DFT results

Q: What does r2SCAN give for tetragonal UPt2Si2 (space group P4/nmm)?
A: The formation enthalpy is -0.97 eV per atom.

Task: estimate the DFT code (r2SCAN, Freysoldt) result for O on a fourfold site next to Ti and Mg in Y2O3 at a relative chemical potential Δμ(O) of −2 eV (remark: Fermi level 2 eV below the conduction edge).
Answer: defect formation energy (DFE) 1.07 eV

Q: What does VASP (PBEsol) give for SnS with a SnSe content of 30% and sodium doping of 10^19.6 cm⁻³, for a growth temperature of 700 °C and an anion share of 1?
A: The log10 hole carrier concentration (cm-3) is 20.28, the log10 of the solid solubility limit in atoms/cm³ is 20.78 and the dopant supersaturation is -0.409 eV.

Task: estimate the r2SCAN+rVV10 result for Al4GeAs2I2 (space group C2221).
Answer: atomic volume 27.5 Å^3/atom

Q: What does r2SCAN give for the (113) surface of LaPt2Ge2 (space group P4/nmm)?
A: The surface energy γ is 1.15 J/m2.

Task: estimate the HSE06 result for LaBiO2Se (space group I4mm).
Answer: calculated energy gap 2.27 eV

Q: What does PBE give for D022 HfAl3 (space group I4/mmm)?
A: The mass per unit volume is 6.21 g cm⁻³, the energy relative to the most stable decomposition products is 9 meV atom⁻¹, the crystal binding energy relative to isolated atoms is 4.56 eV per atom and the density of states at the Fermi level is 0.31 per eV per atom.

Task: estimate the r2SCAN+rVV10 result for orthorhombic AcPd (space group Cmcm).
Answer: magnetic moment per atom 0.00 Bohr magnetons per atom

Q: What does r2SCAN give for hexagonal HfPdAs (space group P-62m)?
A: The mass per unit volume is 11.73 g cm⁻³, the energy relative to the most stable decomposition products is 111 meV atom⁻¹, the crystal binding energy relative to isolated atoms is 5.27 eV per atom and the density of states at the Fermi level is 0.55 per eV per atom.

Task: estimate the r2SCAN+rVV10 result for orthorhombic Hg2TiO4 (space group Fddd).
Answer: atomic volume 15.1 Å^3/atom

Q: What does r2SCAN give for cubic Pd3Bi2S2 (space group I2_13)?
A: The magnetic moment per atom is 0.00 Bohr magnetons per atom.

Q: What does PBE give for CaEu2Pt2 (space group P-3m1)?
A: The magnetic moment per atom is 2.83 Bohr magnetons per atom.